At the DFT (r2SCAN) level, a (1 0 0)-oriented CaSrSb surface (I4/mmm, #139) (t_film = 12.1 Å) shows a mean distance to the nearest neighbour of 3.284 Å, a distance between the film's outermost nuclei of 10.48 Å and a shortest distance between two atoms of 3.123 Å.

At the DFT (PBEsol) level, Fe3Co2Ni (P4mm) shows an elastic constant C13 of 127.1 GPa, an elastic constant C33 of 192.3 GPa, an elastic constant C44 of 101.6 GPa, a largest spin moment on one atom of 2.429 μB, a Poisson's ratio (Hill average) of 0.356 and a longitudinal speed of sound in a polycrystal of 5.149 km/s.